{"compound": "AuGaS₂", "space_group": "Cc", "system": "vacant sulfur site, crystallographic site 4a located at 0.26, 0.17, 0.77", "method": "r2SCAN with HSE06 band edges", "remark": "further charges may be stable", "zero-phonon line energy E_ZPL for capture of a hole by the defect with charge -1 [eV]": 1.48, "relaxation energy for hole capture in charge state -1 [eV]": 0.37, "average phonon energy ⟨ħω⟩ for hole trapping at a defect of charge -1 [meV]": 26, "S (Huang–Rhys, lower bound) for h⁺ capture at q = -1": 14.5, "classical energy barrier for hole capture by multiphonon emission at charge -1 [eV]": 0.83, "emission maximum assuming radiative hole capture by a center of charge -1 [eV]": 1.11}
{"compound": "(101)-oriented tetragonal calcium titanium oxide perovskite surface", "system": "terminated by half a layer of CaO, with O beneath, from the bulk band edges", "method": "DFT (r2SCAN)", "E_vac − E_VBM [eV]": 6.83}
{"compound": "CaCdSn₂Se₄", "space_group": "P2/m", "system": "cadmium-site indium", "method": "r2SCAN+rVV10 with HSE06 band edges", "trap level E_t − E_v (0/+) [eV]": 0.27, "donor ionization energy (0/+) [eV]": 0.00}
{"compound": "(100)-oriented Sm₅Ir₂ surface", "space_group": "C2/c", "system": "Sm-terminated, with Ir beneath", "method": "DFT (r2SCAN)", "surface formation energy [J/m^2]": 0.99}